Simulation summary

Within r2SCAN meta-GGA, the metal atom (of those within 4 Å) whose 1s level changes most at an O vacancy (charge +2) in non-crystalline Ga₂O₃ (remark: such values missed their lab check; a learned potential made the glass; some sites aren't minima in HSE06; some sites include a lasting rearrangement of the glass) is found to have a mean abs(C_Q) of ⁷¹Ga for 39 sites with Ga as that atom of 24.0 MHz, a smallest magnitude of the ⁷¹Ga quadrupole coupling constant C_Q over 39 sites where the metal is Ga of 9.5 MHz, a maximum magnitude of C_Q(⁷¹Ga) over 39 such Ga sites of 53.5 MHz, a standard deviation (1σ) of the magnitude of the ⁷¹Ga quadrupolar coupling constant C_Q over 39 sites where that atom is Ga of 10.5 MHz, a mean magnitude of the ⁷¹Ga quadrupole coupling constant C_Q over the 24 sites bonded to 4 O of 26.5 MHz and a mean magnitude of the ⁷¹Ga quadrupole coupling constant C_Q over the 14 sites bonded to 5 O of 19.5 MHz.